Simulation summary

We ran TASK on an O vacancy near the interface of Al2O3 on GaN(0001) (2.7 Å into the amorphous Al2O3 from interface 1, the Ga face, (0001), of GaN against Al2O3, at a site bonded to 3 Al) (remark: one site in one model; a metastable level in HSE06; a nearby site is lower; a lower state of another sort isn't counted; the carrier is trapped on other atoms nearby; not converged with the cell's size; the same calculation in HSE06 missed its lab check) and found that its (+1/0) charge transition level above the VBM of GaN is 2.81 eV.
When an N vacancy near the interface of Si3N4 on the polar faces of GaN (1.4 Å into the GaN from interface 1, the Ga face, (0001), of GaN against Si3N4, at a site bonded to 4 Ga) is calculated with HISS (remark: one site in one model; the same calculation in HSE06 missed its lab check), the (+3/+1) charge transition level above the VBM of GaN is 0.86 eV, the (+1/0) charge transition level above the VBM of GaN is 3.54 eV and the (0/-1) charge transition level above the VBM of GaN is 3.72 eV.
We ran hybrid DFT (HSE06) on an O vacancy near the interface of SiO2 on the polar faces of GaN (4.1 Å into the amorphous SiO2 from interface 2, the N face, (000-1), of GaN against SiO2, at a site bonded to 2 Si) (remark: one site in one model; this method missed its lab check) and found that its (+2/0) charge transition level above the VBM of GaN is 0.95 eV, its (+2/0) charge transition level below the CBM of GaN is 2.26 eV, its (+2/0) charge transition level above the VBM of amorphous SiO₂ is 1.98 eV and its energy from the +2/0 transition level up to the amorphous SiO₂ CBM is 5.49 eV.
When a near-interface interstitial H atom in the pseudomorphic Al₀.₂₅Ga₀.₇₅N-on-GaN(0001) stack (5.3 Å inside GaN from interface 1, where its (0001) Ga face meets Al₀.₂₅Ga₀.₇₅N, bonds to 1 N in charge state +1 and to 3 Ga in charge state -1) is calculated with HISS (remark: one site in one model; a metastable level in HSE06; the same calculation in HSE06 missed its lab check), the (0/-1) charge transition level above the VBM of GaN is 2.42 eV.
When an N dangling bond (backed by three Ga) near the interface of HfO2 on GaN(0001) (1.3 Å into the GaN from interface 2, the N face, (000-1), of GaN against HfO2) is calculated with hybrid DFT (HSE06) (remark: one site in one model; a metastable level; this method failed its lab check on Si and SiC), the (0/-1) charge transition level above the VBM of GaN is 1.48 eV, the (0/-1) charge transition level below the CBM of GaN is 1.73 eV, the (0/-1) charge transition level above the VBM of amorphous HfO₂ is 2.16 eV and the energy from the 0/-1 transition level up to the amorphous HfO₂ CBM is 3.40 eV.
We ran HISS on an H interstitial near the Al₂SiO₅/GaN(0001) interface (5.1 Å into the GaN from interface 2, the N face, (000-1), of GaN against Al2SiO5, bonded to 1 Ga + 1 N at charge +1, bonded to 3 Ga at charge -1) (remark: one site in one model; the same calculation in HSE06 missed its lab check) and found that its (+1/-1) charge transition level above the VBM of GaN is 3.22 eV.